[r2SCAN] zinc-blende gallium(III) arsenide, P-on-Ga substitution (P_Ga), q = 0 (remark: such values missed their lab check; metastable, as the same atoms form a lower defect; one k-point can split like atoms by about 0.3 eV): As 3d ΔBE (initial state, defective minus perfect crystal, 3-atom average at 2.3 Å from the defect center) = 0.48 eV, initial-state chemical shift of the arsenic 3d binding energy for one atom 2.9 Å from the centre of the defect, referenced to the perfect lattice = -0.72 eV, As 3d ΔBE (initial state, defective minus perfect crystal, 3-atom average at 4.2 Å from the defect center) = 0.02 eV